crystal, symmetry, theory, result
Sc3MgAl12, #123, DFT (r2SCAN), ΔH_f -0.3 eV atom⁻¹
Sc4PdAl12, #229, DFT (r2SCAN), real part of the relative permittivity at 633 nm -2.5; ε″(633 nm) 29
La6Bi3AsTe2, #12, r2SCAN+rVV10, EFG V_zz (As) -1.23 ×10²¹ V/m²; asymmetry parameter of the electric field gradient at As 0.23; magnitude of e²qQ/h at the As site 9.22 MHz; highest As NQR frequency 4.65 MHz; EFG V_zz (Te) -2.36 ×10²¹ V/m²; asymmetry parameter of the electric field gradient at Te 0.17
C16H13BrN4O4S, #2, r2SCAN+rVV10, electron band mass 16.00 mₑ